{"compound": "clean copper (111) surface", "system": "ordered monolayer of the phosphonic acid C10H6F17O3P (R-PO(OH)2 → RPO3* + H2, R = 1H,1H,2H,2H-perfluorodecyl)", "method": "r2SCAN+rVV10 on rev-vdW-DF2 geometries", "remark": "not checked against measurements; a small difference, which magnifies errors", "reaction energy per added molecule (on going from 2.60 to 3.04 per nm², negative if favourable) [eV]": -2.8, "reaction energy per added molecule (on going from 3.04 to 3.64 per nm², negative if favourable) [eV]": -2.5}
{"compound": "α-cristobalite SiO2(101) with 4.9 single silanols per nm²", "system": "inhibitor layer of (dimethylamino)trimethylsilane (bound by SiMe3(NMe2) + H* → SiC3H9* + C2H7N), 1.63 nm² cell", "method": "rev-vdW-DF2//r2SCAN+rVV10", "remark": "r2SCAN+rVV10 missed its lab check on layers' densities and losses", "reaction energy per added molecule (from 0 to 0.6 per nm²) [eV]": -0.94, "reaction energy per added molecule (from 0.6 to 1.2 per nm²) [eV]": -0.94, "reaction energy per added molecule (from 1.2 to 1.8 per nm²) [eV]": -0.85, "reaction energy per added molecule (from 1.8 to 2.5 per nm²) [eV]": -0.86, "reaction energy per added molecule (from 2.5 to 3.1 per nm²) [eV]": -0.07}
{"compound": "adsorbate-free anatase TiO2(101)", "system": "ordered monolayer of the phosphonic acid C11H25O3P (R-PO(OH)2 → RPO3H* + H*, R = undecyl, H* on a surface anion)", "method": "rev-vdW-DF2", "remark": "not checked against measurements; a small difference, which magnifies errors", "reaction energy per added molecule (on going from 2.58 to 3.45 per nm², negative if favourable) [eV]": -2.8}
{"compound": "adsorbate-free α-Al2O3(0001)", "system": "ordered monolayer of the thiol C11H24S (R-SH → RS* + H*, R = undecyl, H* on a surface anion)", "method": "BEEF-vdW on rev-vdW-DF2 geometries", "remark": "not checked against measurements; a small difference, which magnifies errors", "reaction energy per added molecule (on going from 2.56 to 3.41 per nm², negative if favourable) [eV]": -2.3, "reaction energy per added molecule (on going from 3.41 to 5.11 per nm², negative if favourable) [eV]": -1.7}
{"compound": "pristine Ru(0001)", "system": "inhibitor layer of benzoic acid (bound by PhCOOH → C7H5O2* + ½ H2), 1.57 nm² of surface per supercell", "method": "optB88-vdW//r2SCAN+rVV10", "remark": "r2SCAN+rVV10 missed its lab check on layers' densities and losses", "reaction energy per added molecule (from 0 to 0.6 per nm²) [eV]": -2.83, "reaction energy per added molecule (from 0.6 to 1.3 per nm²) [eV]": -2.85, "reaction energy per added molecule (from 1.3 to 1.9 per nm²) [eV]": -2.91, "reaction energy per added molecule (from 1.9 to 2.5 per nm²) [eV]": -1.15}
{"compound": "unfunctionalized Cu2O(111)", "system": "ordered monolayer of the sulfonic acid C12H26O3S (R-SO3H → RSO3* + H*, R = dodecyl, H* on a surface anion)", "method": "BEEF-vdW on rev-vdW-DF2 geometries", "remark": "not checked against measurements; a non-stoichiometric surface may be more stable; a small difference, which magnifies errors; at one density or more, not every molecule is bonded to the surface; at one density or more, protons moved, so the layer isn't quite the equation's product; at one density or more, includes a rearrangement of the surface", "reaction energy per added molecule (on going from 3.23 to 4.84 per nm², negative if favourable) [eV]": -0.5}
{"compound": "Si(100)-(2×1), with one NH2 and one H on each dimer, and every NH2 on the same side of the row", "system": "inhibitor layer of aniline (bound by aniline → C6H6N* + H*, opening a bond of the surface), 1.18 nm² cell", "method": "HSE06-D3(BJ)//r2SCAN+rVV10", "remark": "r2SCAN+rVV10 missed its lab check on layers' densities and losses; this layer may not form", "reaction energy per added molecule (from 0 to 0.8 per nm²) [eV]": -0.74, "reaction energy per added molecule (from 0.8 to 1.7 per nm²) [eV]": -0.94, "reaction energy per added molecule (from 1.7 to 2.5 per nm²) [eV]": -0.64, "reaction energy per added molecule (from 2.5 to 3.4 per nm²) [eV]": -0.01}
{"compound": "pristine W(110)", "system": "inhibitor layer of thiophene (bound by thiophene → C4H4S*), 1.48 nm² of surface per supercell", "method": "rev-vdW-DF2//r2SCAN+rVV10", "remark": "r2SCAN+rVV10 missed its lab check on layers' densities and losses", "reaction energy per added molecule (from 0 to 0.7 per nm²) [eV]": -4.10, "reaction energy per added molecule (from 0.7 to 1.3 per nm²) [eV]": -4.04, "reaction energy per added molecule (from 1.3 to 2 per nm²) [eV]": -4.16, "reaction energy per added molecule (from 2 to 2.7 per nm²) [eV]": -3.08, "reaction energy per added molecule (from 2.7 to 3.4 per nm²) [eV]": -0.39}
{"compound": "pristine Mo(110)", "system": "inhibitor layer of CF3C2H4SH (bound by CF3C2H4SH → C3H4SF3* + ½ H2), 1.54 nm² of surface per supercell", "method": "r2SCAN+rVV10", "remark": "this method missed its lab check on layers' densities and losses; its electronic state is in doubt", "reaction energy per added molecule (from 0 to 0.7 per nm²) [eV]": -2.84, "reaction energy per added molecule (from 0.7 to 1.3 per nm²) [eV]": -2.91, "reaction energy per added molecule (from 1.3 to 2 per nm²) [eV]": -2.84, "reaction energy per added molecule (from 2 to 2.6 per nm²) [eV]": -2.87, "reaction energy per added molecule (from 2.6 to 3.3 per nm²) [eV]": -2.85, "reaction energy per added molecule (from 3.3 to 3.9 per nm²) [eV]": -2.98}
{"compound": "H/Si0.5Ge0.5(100)-(2×1) (two H per dimer, one on each atom)", "system": "inhibitor layer of aniline (bound by aniline → C6H6N* + H*, opening a bond of the surface), 1.22 nm² of surface per supercell", "method": "rev-vdW-DF2//r2SCAN+rVV10", "remark": "r2SCAN+rVV10 missed its lab check on layers' densities and losses; this layer may not form", "reaction energy per added molecule (from 0 to 0.8 per nm²) [eV]": -0.47, "reaction energy per added molecule (from 0.8 to 1.6 per nm²) [eV]": -0.69, "reaction energy per added molecule (from 1.6 to 2.4 per nm²) [eV]": -0.23, "reaction energy per added molecule (from 2.4 to 3.3 per nm²) [eV]": -0.28}
{"compound": "bare wurtzite ZnO(10-10)", "system": "ordered monolayer of the thiol C18H38S (R-SH → RS* + H*, R = octadecyl, H* on a surface anion)", "method": "r2SCAN+rVV10 on rev-vdW-DF2 geometries", "remark": "not checked against measurements; a small difference, which magnifies errors", "reaction energy per added molecule (on going from 2.98 to 3.98 per nm², negative if favourable) [eV]": -3.3, "reaction energy per added molecule (on going from 3.98 to 4.47 per nm², negative if favourable) [eV]": -2.4}
{"compound": "clean silver (111) surface", "system": "ordered monolayer of the phosphonic acid C18H39O3P (R-PO(OH)2 → RPO3H* + ½ H2, R = octadecyl)", "method": "BEEF-vdW on rev-vdW-DF2 geometries", "remark": "not checked against measurements; a small difference, which magnifies errors", "reaction energy per added molecule (on going from 3.47 to 3.97 per nm², negative if favourable) [eV]": -0.6, "reaction energy per added molecule (on going from 3.97 to 4.63 per nm², negative if favourable) [eV]": -1.1}
{"compound": "a-HfO2 with an OH site density of 6.7 sites/nm²", "system": "inhibitor layer of 3-hexyne (bound by hexyne + H* → C6H11*), 1.19 nm² of surface per supercell", "method": "r2SCAN+rVV10", "remark": "this method missed its lab check on layers' densities and losses; one patch of a glass that a learned potential made; this layer may not form", "reaction energy per added molecule (from 0 to 0.8 per nm²) [eV]": -1.91, "reaction energy per added molecule (from 0.8 to 1.7 per nm²) [eV]": -1.84, "reaction energy per added molecule (from 1.7 to 2.5 per nm²) [eV]": -1.69, "reaction energy per added molecule (from 2.5 to 3.3 per nm²) [eV]": -1.25}
{"compound": "non-crystalline Si3N4 with 4.3 surface NH2 and 4.3 surface NH per square nanometer", "system": "inhibitor layer of dichlorodimethylsilane (bound by SiMe2Cl2 + H* → SiC2H6Cl* + HCl), 1.16 nm² of surface per supercell", "method": "r2SCAN+rVV10", "remark": "this method missed its lab check on layers' densities and losses; one patch of a glass that a learned potential made; the slab has a lower form", "reaction energy per added molecule (from 0 to 0.9 per nm²) [eV]": -0.20, "reaction energy per added molecule (from 0.9 to 1.7 per nm²) [eV]": 0.03, "reaction energy per added molecule (from 1.7 to 2.6 per nm²) [eV]": 0.23, "reaction energy per added molecule (from 2.6 to 3.4 per nm²) [eV]": 0.87}
{"compound": "clean monoclinic ZrO2(-111)", "system": "ordered monolayer of the phosphonic acid C18H39O3P (R-PO(OH)2 → RPO3H* + H*, R = octadecyl, H* on a surface anion)", "method": "optB88-vdW on rev-vdW-DF2 geometries", "remark": "not checked against measurements; a small difference, which magnifies errors; at one density or more, a proton has passed between the heads, so the equation gives their average form; at one density or more, protons moved, so the layer isn't quite the equation's product", "reaction energy per added molecule (on going from 2.25 to 4.51 per nm², negative if favourable) [eV]": -4.0}
{"compound": "clean gold (111) surface", "system": "ordered monolayer of the thiol C12H26S (R-SH → RS* + ½ H2, R = dodecyl)", "method": "BEEF-vdW on rev-vdW-DF2 geometries", "remark": "not checked against measurements; without the metal adatoms that real thiolates bind; without the herringbone reconstruction; a small difference, which magnifies errors", "reaction energy per added molecule (on going from 3.92 to 4.58 per nm², negative if favourable) [eV]": -1.0, "reaction energy per added molecule (on going from 4.58 to 5.49 per nm², negative if favourable) [eV]": 1.1}
{"compound": "model native oxide of W: a-WO3, 4.1 OH nm⁻²", "system": "inhibitor layer of butylphosphonic acid (bound by BuPO3H2 + OH* → PC4H10O3* + H2O), 1.46 nm² of surface per supercell", "method": "rev-vdW-DF2//r2SCAN+rVV10", "remark": "r2SCAN+rVV10 missed its lab check on layers' densities and losses; one patch of a glass that a learned potential made", "reaction energy per added molecule (from 0 to 0.7 per nm²) [eV]": -1.11}
{"compound": "clean (001) surface of C54-TiSi2", "system": "inhibitor layer of ethanol (bound by EtOH → C2H5O* + H*), 1.57 nm² of surface per supercell", "method": "optB88-vdW//r2SCAN+rVV10", "remark": "r2SCAN+rVV10 missed its lab check on layers' densities and losses; the slab has a lower form", "reaction energy per added molecule (from 0 to 0.6 per nm²) [eV]": -2.13, "reaction energy per added molecule (from 0.6 to 1.3 per nm²) [eV]": -2.20, "reaction energy per added molecule (from 1.3 to 1.9 per nm²) [eV]": -2.17, "reaction energy per added molecule (from 1.9 to 2.6 per nm²) [eV]": -2.01, "reaction energy per added molecule (from 2.6 to 3.2 per nm²) [eV]": -1.97, "reaction energy per added molecule (from 3.2 to 3.8 per nm²) [eV]": -1.93}
{"compound": "clean TiN (100) facet", "system": "inhibitor layer of benzotriazole (bound by benzotriazole → C6H4N3* + ½ H2), 1.78 nm² of surface per supercell", "method": "r2SCAN+rVV10", "remark": "this method missed its lab check on layers' densities and losses; its electronic state is in doubt", "reaction energy per added molecule (from 3.4 to 3.9 per nm²) [eV]": -2.23, "reaction energy per added molecule (from 3.9 to 4.5 per nm²) [eV]": -1.76, "reaction energy per added molecule (from 4.5 to 5 per nm²) [eV]": -0.96, "reaction energy per added molecule (from 5 to 5.6 per nm²) [eV]": 1.17}
{"compound": "wurtzite CoO(0001) with 5.7 bridging OH per nm² (a model of cobalt's native oxide)", "system": "inhibitor layer of butanethiol (bound by BuSH + OH* → C4H9S* + H2O), 1.40 nm² cell", "method": "HSE06-D3(BJ)//r2SCAN+rVV10", "remark": "r2SCAN+rVV10 missed its lab check on layers' densities and losses", "reaction energy per added molecule (from 4.3 to 5 per nm²) [eV]": -1.34, "reaction energy per added molecule (from 5 to 5.7 per nm²) [eV]": -0.95}